We ran HSE06 on an Ir_Sn center in rutile SnO₂ (+1 charge state, total spin 1, close to D2h) and found that its total spin population on the Ir atoms is 1.22 electrons, its total spin population on the O atoms is 0.78 electrons and its total spin population on the Sn atoms is 0.00 electrons.